Computed values

Q: What does r²SCAN give for NiSn7Y3 (Amm2)?
A: The D(E_F) is 0.38 per eV per atom.

Task: estimate the r²SCAN result for Al3Cu2Ti (Cmmm).
Answer: D(E_F) 0.48 per eV per atom